First-principles data

HfTaZrSi<sub>6</sub> (space group P2) by vdW-DF-cx (remark: doubtful: it includes the strain energy of another functional's geometry) -> E<sub>form</sub> -0.57 eV/atom